DFT results

crystal & space group & theory & atomic volume [Å³ per atom] \\
\hline
Au$_2$MnZn & Fm$\bar{3}$m & DFT (PBEsol) & 15.4 \\
Mg5Zn4 & I4/mmm & DFT (PBEsol) & 17.9 \\